The Pt_Si defect in β-silicon nitride (P6₃/m) (charge +1, spin 1/2, about Cs symmetry, nucleus: N with 2 Si at 1.76 Å and 1 Pt at 2.00 Å, 2.0 Å from the atom with the most spin) was studied in PBEsol on HSE06 geometries, where its isotropic ¹⁴N hyperfine coupling a equals 2.21 MHz, its axial ¹⁴N hyperfine coupling b (A∥ = a + 2b) equals 5.93 MHz, its quadrupole coupling eQVzz/h of ¹⁴N equals 3.65 MHz and its net spin on the atom (in its Voronoi cell) equals 0.114 electrons. the aqueous-phase reaction of Si(OH)₂(CH₃)(OSiH₃) with H₃PO₄ to form Si(OH)₂(CH₃)(OP(O)(OH)₂) and SiH₃(OH) (1 M undissociated species in pure water, implicit solvent only) was studied in r2SCAN-D4/SMD//B3LYP-D4 (remark: checked against only a few measurements), where its Gibbs energy of reaction at 25 °C equals 5.5 kJ/mol. strontium- and silicon-codoped wurtzite GaN, with 8.33% and 8.33% of cation sites occupied, respectively (unstressed single-domain crystal, disorder represented by a single Ga₄₀Sr₄Si₄N₄₈ quasirandom cell) was studied in r2SCAN+rVV10, where its clamped-ion piezoelectric constant e33 equals -0.82 C/m², its internal-strain part of the piezoelectric constant e33 equals 1.82 C/m² and its clamped-ion elastic constant C33 equals 425 GPa. O-doped wurtzite Al₀.₆₇Sc₀.₃₃N with O on 12.5% of anion sites and charge-compensating vacancies on 4.17% of cation sites (σ = 0, single SQS configuration, Al₃₀Sc₁₆N₄₂O₆) was studied in r2SCAN (remark: not checked against measurements), where its lattice constant a equals 3.273 Å and its lattice constant c equals 4.979 Å. an extra N atom in amorphous Ti37Al27C36 (mean over cells, most stable site half filled in equilibrium with ideal N2 gas) was studied in r2SCAN (remark: not checked against measurements; the glass itself settled at a site, which makes this unsure; a learned potential made the glass), where its log10 of the gas pressure in bar (25 °C) equals -69.6, its log10 of the gas pressure in bar (100 °C) equals -53.8 and its log10 of the gas pressure in bar (400 °C) equals -25.9. An O atom (bonded to 1 In, 1 Ga and 1 Zn; 3.43 Å from the defect) at interstitial H (charge -1; as H on metal; nearest metals In at 1.7 Å, In at 2.1 Å, Zn at 2.5 Å, In at 3.2 Å and In at 3.4 Å) in non-crystalline In–Ga–Zn oxide with [In]:[Ga]:[Zn] = 2:1:1 was studied in LAK on r2SCAN geometries (remark: such values missed their lab check; a learned potential made the glass; usually not the lowest form at this charge; includes a lasting rearrangement of the glass; the sign means little, as η is near 1), where its quadrupole coupling C_Q of ¹⁷O equals 3.67 MHz. Within r2SCAN+rVV10, CO₂(ads) on TiN(111) with oxygen termination (1 ML, next nitrogen sites) and an H:O ratio of 1:3 in the terminating layer, H being bound to O (intact molecule, surface coverage 1.08 nm^-2) (remark: an idealized termination) is found to have a net Bader charge on the adsorbate of -0.01 e and a work function change on adsorption of 0.01 eV. an intermediate of the gas-phase ligand exchange Ir(CH2CHCH2)(CO)3 + Si2H6 → IrH(CO)3 + CH2CHCH2SiH2SiH3 (singlet, whose only reacting bonds are the old Ir-C and the new Ir-H) was studied in ωB97M-V//ωB97X-D3(BJ) (remark: not checked against measurements), where its enthalpy at 298 K relative to the separated reactants equals -52.1 kJ/mol. Within r2SCAN+rVV10//rev-vdW-DF2, BH₂OC(CH₃)(CHC(CH₃)(O)) adsorbed on the Ni(111) surface (remark: the same calculation in rev-vdW-DF2 missed its lab check) is found to have an adsorption energy (negative if bound) of -2.04 eV and a formation energy (against BH3(g), H2O(g), CH4(g) and H2(g)) of 2.21 eV. a single-atom Au adsorbate on free-standing puckered GeSe monolayer was studied in rev-vdW-DF2 (remark: not checked against measurements), where its binding energy of the free neutral atom to the sheet (positive if bound) equals 1.61 eV. the gas-phase reaction Hf(CH3)2Cp2 → Hf(cyclo[CCHCHCHCH])(CH3)Cp + CH4 was studied in ωB97M(2)//PBE0-D3(BJ) (remark: not checked against measurements), where its reaction enthalpy at 298 K equals 222.1 kJ/mol. The reaction Si-H + H2O → Si-OH + H2 of one molecule with one Si-H bond in SiN:H (Si-rich, amorphous, H content 13 at.%, model Si₅₂N₅₆H₁₆) (at one 1.49 Å bond picked as typical, with the attacked Si bonded to 1 H, 1 N and 2 Si, and the leaving H to 1 Si, in the product) was studied in r2SCAN+rVV10 (remark: the glass is a bond-switching model), where its Bader charge of the attacked Si equals 1.55 e and its Bader charge of the molecule's O equals -1.48 e.